Computed values

When orthorhombic HInO2 in No. 31 (under biaxial strain of -2.4% in the (001) plane) is calculated with GGA-PBE, the electron band mass is 0.24 m_0.

We ran GGA-PBEsol on orthorhombic ordered K0.5Na0.5BiHf2O6 in No. 25 (under biaxial strain of +0.5% in the (100) plane) and found that its electron band mass is 0.52 m_0.

We ran GGA-PBEsol on ScMoGa2 in Pmm2 (+2% biaxial strain in the (001) plane, other dimensions held) and found that its average nearest-neighbor distance is 2.800 Å, its shortest Ga nearest-neighbour distance is 2.756 Å and its distance from Ga to its farthest first-shell neighbor is 3.196 Å.

We ran DFT-LDA on RuPtCu2Al8 in C222 (-0.75% biaxial strain in the (001) plane) and found that its mean atomic volume is 15 Å³/atom.

When trigonal H2Sb2HfO6 in No. 164 is calculated with LDA+U, the harmonic mean of the directional hole effective masses is 2.362 m_0.

When tetragonal Sn2Ni2La in No. 139 is calculated with WC, the DOS within ~0.2 eV of E_F is 0.820 states/eV per atom.

When hexagonal GaIr2Sb in No. 187 is calculated with DFT-LDA (remark: doubtful: it includes the strain energy of another functional's geometry), the formation energy per atom is -0.2 eV per atom.

When monoclinic ordered SrHf0.5Zr0.5O3 in No. 14 (under biaxial strain of +0.8% in the (001) plane) is calculated with r²SCAN, the strain energy is 1.574 meV atom⁻¹ and the ⟨σ_∥⟩ (tension positive) is 2.465 GPa.

When rhombohedral GaInZn3O6 in No. 160 ([0001] axis strained by +3%, remaining dimensions unchanged) is calculated with MACE-MPA-0 (machine-learned potential), the strain energy is 7.490 meV atom⁻¹ and the σ (uniaxial, tension positive) is 6.350 GPa.

We ran GGA-PBEsol on Sn2GeSi3Sb8 in Pm and found that its DOS within ~0.4 eV of E_F is 0.309 states/eV per atom.

When monoclinic ZrCu in No. 8 (under biaxial strain of +2% in the (100) plane) is calculated with GGA-PBE, the DOS within ~0.2 eV of E_F is 1.049 states/eV per atom.

We ran DFT-LDA on cubic Ag7Li in No. 225 (remark: without LO-TO splitting) and found that its top zone-centre optical mode is 296 1/cm.

When AlScO3 in P3m1 is calculated with rSCAN, the computed smallest direct gap is 3.934 eV.

When LaTaO4 in P-4m2 is calculated with GGA-PBE, the computed E_gap is 2.0 eV.

When Ga2AlN2Sb in P3m1 is calculated with GGA-PBE, the DOS within ~0.2 eV of E_F is 0.218 states/eV per atom, the C11 is 183.1 GPa, the C12 is 84.55 GPa, the C13 is 2.65 GPa, the C33 is 9.33 GPa and the C44 is -6.50 GPa.

When orthorhombic SnHfPb2O6 in No. 25 (under biaxial strain of -2% in the (010) plane) is calculated with GGA-PBEsol, the computed E_gap is 2.6 eV.